Task: estimate the CHGNet 0.3.0 (machine-learned potential) result for CuAu-type LiBi.
Answer: cell volume per atom 24.7 Å³/atom

Q: What does revPBE+D3 give for the (010) surface of GaAlN2 (Cm) (7.9 Å film)?
A: The CBM depth below vacuum is 3.29 eV.

Q: What does r2SCAN+rVV10 give for SiSn (P-6m2, no. 187)?
A: The cell volume per atom is 26.9 Å³/atom.

Q: What does PBEsol give for a silver-for-palladium substitution (8-fold site) in CaPd5 (P6/mmm, no. 191) (1-in-30 replacement)?
A: The lattice parameter along the a axis is 5.255 Å, the unit-cell parameter c is 4.406 Å, the average distance from the dopant site to its 8 nearest neighbors is 2.687 Å and the relative variation of the volume per atom is 0.485 %.

Q: What does LAK give for a neutral oxygen self-interstitial in K2TaNbO6 (Amm2, no. 38) (30-atom supercell, referenced to the pure elements) (remark: doubtful: it includes the strain energy of another functional's geometry)?
A: The energy of formation is 1.85 eV.

Task: estimate the PBE result for the (110) surface of VPtSi (F-43m) (10.3 Å film) (remark: doubtful).
Answer: DOS within ~0.2 eV of EF 0.767 states/eV per atom, spin polarisation near the Fermi level 4.42 % and largest on-site spin moment 1.817 μ_B

Q: What does PET-OMat-S (machine-learned potential) give for In5GaAl2P6Sb2 (Fmm2, no. 42)?
A: The cell volume per atom is 26.3 Å³/atom.

Q: What does LDA give for a neutral titanium vacancy in TiNbO4 (Cmmm, no. 65) (supercell size: 24 atoms) (remark: doubtful)?
A: The DOS within ~0.4 eV of EF is 0.000 states/eV per atom.

Task: estimate the r2SCAN result for the cubic AlAs (1 1 0) surface (12.2 Å thick layer) (remark: doubtful: it includes the strain energy of another functional's geometry).
Answer: surface formation energy 0.86 J m-2

Q: What does PBEsol give for a (100) film of HfZrSi2 (about 11 Å thick (on the ordered crystal's own axes), with Sc for the outermost Zr)?
A: The electron work function is 3.69 eV.

Task: estimate the r2SCAN+rVV10 result for the (10-10) surface of MgZnSe2 (R-3m) (6.6 Å film).
Answer: CBM depth below vacuum 4.46 eV

Q: What does PET-OMat-S (machine-learned potential) give for Zr4Co4BiSb3 (P-43m)?
A: The shear sound speed (polycrystalline) is 3.030 km/s and the Debye temperature from elastic constants is 373.1 K.

Q: What does revPBE give for a neutral Sc vacancy (site 2 of 2) in LaSc2BiO6 (R3) (30-atom cell)?
A: The total spin moment per cell is 1 μ_B and the largest on-site spin moment is 0.163 μ_B.

Q: What does PBE give for the (010) surface of Fe2Ni3Al5 (C2/m) (4.0 Å film) (remark: doubtful)?
A: The electron work function is 4.78 eV.

Task: estimate the PBE+D3(BJ) result for a sheet of In2SeS (P3m1, no. 156) (3-layer) (remark: doubtful).
Answer: CBM depth below vacuum 4.87 eV

Q: What does PBEsol give for the Li2Zn (11-20) surface (R3m, no. 160) (10.0 Å thick layer)?
A: The calculated bandgap energy is 0.00 eV.

Task: estimate the MACE-MPA-0 (machine-learned potential) result for WPt3 (I4/mmm, no. 139).
Answer: cell volume per atom 15.5 Å³/atom

Task: estimate the PBE result for the AlPO4 (0 0 1) surface (P21, no. 4) (4.5 Å thick layer).
Answer: mean nearest-neighbor separation 1.585 Å, slab thickness d between the centres of the outermost atoms 2.430 Å and min. internuclear distance 1.540 Å

Q: What does r2SCAN+D3(BJ) give for GaAl5PAs5 (Pm, no. 6) (remark: doubtful: it includes the strain energy of another functional's geometry)?
A: The formation energy per atom is -0.59 eV per atom.

Q: What does r2SCAN give for a neutral Sc vacancy in rock-salt ScN (Fm-3m) (32-atom cell, Sc-rich)?
A: The energy of formation is 10.15 eV.

Task: estimate the HSE06@PBE result for the MgCd2S3 (0 1 0) surface (Imm2, no. 44) (12.2 Å thick layer).
Answer: ionization potential (IP) 6.96 eV

Q: What does LDA give for the CoNiSi4 (1 0 1) surface (P4/mmm, no. 123) (12.4 Å thick layer)?
A: The electron work function is 5.13 eV.

Q: What does PBEsol give for ZnCdSn2O6 (R3)?
A: The formation energy per atom is -1.54 eV per atom.

Task: estimate the PBEsol result for Cd2HgS2Te (P3m1, no. 156).
Answer: formation energy per atom -0.42 eV per atom